Calculations on the reaction O-B(NMe2)2* + H2O → O-B(NMe2)(OH)* + HNMe2 (co-reactant's ligand exchange; following O-H* + B(NMe2)3 → O-B(NMe2)2* + HNMe2; the grafted B is bonded to one O of the surface) on α-cristobalite SiO2(101) with 4.9 single silanols per nm² (1.63 nm² cell) with transition-state theory on HSE06-D3(BJ)//r²SCAN+rVV10 (remark: r2SCAN+rVV10 missed its lab check on barriers; a lower path may exist) yield a log10 reaction rate (s⁻¹ per free site, from the gas, 1 Torr, 100 °C) of -2.1, a log10 reaction rate (s⁻¹ per free site, from the gas, 1 Torr, 200 °C) of -1.3, a log10 reaction rate (s⁻¹ per free site, from the gas, 1 Torr, 300 °C) of -0.8, a log10 reaction rate (s⁻¹ per free site, from the gas, 1 Torr, 400 °C) of -0.4, a log10 of the first-order rate constant in s⁻¹ for barrier crossing from the adsorbed state at 100 °C of -0.5 and a log10 of the first-order rate constant in s⁻¹ for barrier crossing from the adsorbed state at 200 °C of 2.2.